Simulation summary

Ba$_2$Ca$_2$Au$_4$As$_3$P (space group #8); DFT-r2SCAN; minimum first-shell distance around Ca: 3.097 angstrom; maximum distance from Ca to its first-shell neighbors: 3.273 angstrom